Calculated properties

r²SCAN gives O/Cu(110) (fcc Cu) at 8.3 O atoms/nm² after random deposition and annealing (2 structures sampled and averaged, surface repeat unit of 108 Å²) a mean length of the Cu–O bonds joining the added atoms to the substrate of 1.91 Å.